DFT results

Task: estimate the r2SCAN+rVV10 with HSE06 band edges result for a substitutional Y impurity at the Th site (Y_Th) in Rb2SrThS4 (P2/m) (growth conditions giving the lowest defect formation energy).
Answer: E_f(q = +1, EF = E_VBM) 0.69 eV, E_f(q = 0, EF = E_VBM) 0.88 eV and E_f(q = -1, EF = E_VBM) 1.75 eV

Task: estimate the r2SCAN result for the (101) surface of Ca5Ga3 (I4/mcm) (ending in half a plane of Ca over Ca and Ga).
Answer: surface energy 0.8 J/m²

Q: What does HSE06 give for a (11-20)-oriented surface of Sr4NiO6 (R-3c) (2 Sr termination above 2 O, from the bulk band edges)?
A: The ionization energy is 4.4 eV.

Task: estimate the r2SCAN+rVV10 result for a substitutionally disordered alloy of Bi6Sb2Te9 (R-3m).
Answer: mean separation between nearest-neighbor bismuth atoms 3.05 Å, average Bi–Sb nearest-neighbor distance 2.98 Å, average Bi–Te nearest-neighbor distance 3.16 Å, mean separation between nearest-neighbor antimony atoms 2.89 Å and average Sb–Te nearest-neighbor distance 3.11 Å

Q: What does r2SCAN give for a (001)-oriented surface of CeNiGa6 (P4/mmm) (a half-occupied layer of Ce termination above Ga)?
A: The surface relaxation Δz of the outer Ce atoms (relative to the slab center, outward positive) is -0.41 Å.

Q: What does r2SCAN with HSE06 band edges give for a substitutional Sn impurity at the Al site (Sn_Al) in sapphire (Al2O3) (growth conditions giving the lowest defect formation energy) (remark: further charges may be stable)?
A: The defect formation energy at mid-gap is 1.99 eV.

Q: What does r2SCAN give for a (11-20)-oriented surface of 2H-ZnSe (ZnSe termination above ZnSe)?
A: The isotropic surface stress f (tensile positive) is 0.2 N/m.

Task: estimate the r2SCAN result for the (331) surface of NbN (Fm-3m) (ending in Nb over N).
Answer: work function Φ 4.2 eV
When NbN (Fm-3m) is measured, the work function is 4.72 eV (MOCVD film, few at.% C and O).

Task: estimate the r2SCAN result for the (101) surface of BeZnGe2As4 (I-42m) (ending in half a plane of Zn over As).
Answer: surface energy 1.1 J/m²

Q: What does r2SCAN+rVV10 give for C7H11MnN2O4P (P21)?
A: The calculated smallest direct gap is 1.59 eV.

Q: What does r2SCAN give for the neutral Pt vacancy (V_Pt) in BiPtSe (P213) (Pt-rich conditions)?
A: The E_form is 0.5 eV.

Q: What does r2SCAN give for the (110) surface of Cd2SnSiP4 (I-4) (ending in P over CdSn, from the bulk band edges)?
A: The ionization energy is 5.5 eV.